Calculated properties

Formula	Case	Theory	Remark	Smallest of the three pseudocubic lattice parameters [angstrom]	Intermediate pseudocubic lattice parameter [angstrom]	Largest pseudocubic lattice parameter [angstrom]
Yb-doped tetragonal (P42/nmc) HfO2 with Yb on 6.25% of cation sites and compensating vacancies on 1.56% of O sites	stress-free, Hf30Yb2O63 SQS supercell, one configuration	r2SCAN	not checked against measurements; the tetragonal cell has distorted in this method	5.076	5.097	5.182
P21/c-phase Hf0.5Zr0.5O2 with 6.25% of cation sites Gd, 6.25% of cation sites Ga and 3.12% of O sites vacant to compensate charge	stress-free, Hf14Zr14Gd2Ga2O62 SQS supercell, one configuration	r2SCAN	not checked against measurements	5.154	5.190	5.323
Si:HfO2 in the antipolar Pbca phase, 3.12 cation% Si	stress-free, Hf31SiO64 SQS supercell, one configuration	PBEsol	not checked against measurements	4.980	5.044	5.201
antipolar orthorhombic Pbca HfO2 with a barium cation fraction of 3.12% and a compensating oxygen-vacancy concentration of 1.56% of O sites	epitaxially strained to the (001) plane of the polar phase at -1% biaxial strain, in its own lowest-energy orientation, single Hf31BaO63 SQS	PBEsol	not checked against measurements	4.970	5.102	5.196
HfO2 with the monoclinic P21/c structure, La acceptors on 6.25% of the cation sublattice, O-site vacancies (1.56%) providing charge compensation	epitaxially strained to the (001) plane of the polar phase at -1% biaxial strain, in its own lowest-energy orientation, single Hf30La2O63 SQS	PBEsol	not checked against measurements	4.993	5.206	5.318
tetragonal (P42/nmc) HfO2 with La on 3.12% of the cation sites, Al on 3.12% of the cation sites and compensating vacancies on 1.56% of the O sites	stress-free, one quasi-random Hf30LaAlO63 cell	r2SCAN+rVV10	not checked against measurements; the tetragonal cell is distorted, and is tetragonal only on average	5.073	5.096	5.109
antipolar orthorhombic (Pbca) Hf0.5Zr0.5O2	clamped to the polar phase's (111) plane at +2% biaxial strain, in its own lowest orientation, one quasi-random Hf16Zr16O64 cell	LDA	not checked against measurements	5.022	5.052	5.236
Ba-doped tetragonal (P42/nmc) ZrO2 with Ba on 3.12% of cation sites and compensating vacancies on 1.56% of O sites	epitaxially strained to the (111) plane of the polar phase at -1% biaxial strain, in its own lowest-energy orientation, single Zr31BaO63 SQS	LDA	not checked against measurements	5.049	5.054	5.131
antipolar orthorhombic Pbca Hf0.5Zr0.5O2 with a cadmium cation fraction of 6.25% and a compensating oxygen-vacancy concentration of 3.12% of O sites	stress-free, Hf15Zr15Cd2O62 SQS supercell, one configuration	LDA	not checked against measurements	4.961	5.051	5.203
Al/Ce co-doped Hf0.5Zr0.5O2 (6.25/3.12 cat.%, antipolar o-phase, Pbca) with 1.56% of its O sites vacant for charge balance	stress-free, Zr15Hf14Al2CeO63 SQS supercell, one configuration	r2SCAN	not checked against measurements	5.027	5.067	5.228
P21/c-phase HfO2 with 6.25% of cation sites Y, 6.25% of cation sites Sc and 3.12% of O sites vacant to compensate charge	stress-free, Hf28Y2Sc2O62 SQS supercell, one configuration	PBEsol	not checked against measurements	5.136	5.173	5.286
Pb-doped tetragonal (P42/nmc) HfO2 with Pb on 3.12% of cation sites and compensating vacancies on 1.56% of O sites	stress-free, Hf31PbO63 SQS supercell, one configuration	r2SCAN	not checked against measurements; the tetragonal cell is distorted, and is tetragonal only on average	5.090	5.100	5.173